* loss of one H atom from adsorbed (CH3)3CNH2 to the Ru(0001) surface, leaving CH3C(CH2)(CH3)NH2* and H*, at a NH precoverage of 7.9 per nm², 1.02 nm² surface supercell: r2SCAN+rVV10//rev-vdW-DF2 (remark: the same calculation in rev-vdW-DF2 missed its lab check on clean surfaces' barriers) ΔE_TS relative to the clean surface (gas-phase reference for both) 0.77 eV
* dissociation of adsorbed Al(CH3)3 to adsorbed Al(CH3)2 and CH3 on the Mo(321) surface with N(CH3)2 preadsorbed at a coverage of 3.6 nm⁻², 1.11 nm² surface supercell: rev-vdW-DF2 (remark: this method missed its lab check on clean surfaces' barriers; the layer rearranges into a higher form than its reference, and a lower one may exist; the clean surface's value is doubtful) ΔE_TS relative to the clean surface (gas-phase reference for both) 1.88 eV
* reaction Ir(cod)(Cp)* → Ir(cod)* + (Cp)* on Ir(211) precovered with 7.7 O per nm², 1.82 nm² cell, cod: 1,5-cyclooctadiene: RPBE//rev-vdW-DF2 (remark: the clean surface's value is doubtful; the clean surface was searched harder than the layer; DFT didn't follow the whole path; it binds differently on the clean surface) ΔE_TS relative to the clean surface (gas-phase reference for both) 1.10 eV